Calculated properties

DFT-r2SCAN predicts that monoclinic TiHfO in P2/c, No. 13 (2:2 superlattice) has an average nearest-neighbor distance around Ti (CN = 3) of 2.219 Å and an average nearest-neighbor distance around Hf (CN = 3) of 2.247 Å.